Task: estimate the PBEsol result for MnNi2 in C2/m (+2.25% uniaxial strain along [010]).
Answer: cell volume per atom 11 Å^3/atom